With r²SCAN, we obtain for an isolated Te solute atom in TmMn12 (I-4m2) (remark: it replaces Mn) a solution energy at the solubility limit of 2.78 eV and a misfit volume ΔV of 9.6 Å³ per solute atom.
With r2SCAN+rVV10, we obtain for Li3(TeO3)(OH) (P21/m) a monolayer electron affinity of 0.97 eV, a layer thickness between outermost atomic planes of 5.39 angstrom, an interlayer d-spacing of the bulk of 6.00 angstrom and a shortest distance between atoms in adjacent layers of 2.31 angstrom.